[Sr(C<sub>2</sub>H<sub>3</sub>O<sub>2</sub>)(H<sub>2</sub>O)<sub>8</sub>]⁺(aq), capped square antiprismatic, singlet, ligand bound by 1 carboxyl O; ligand, in any protonation state: acetate
functional: ωB97M-V/SMD//B3LYP-D4 with 12 explicit outer waters
total intrinsic atomic orbital charge on the outer waters: 0.35 e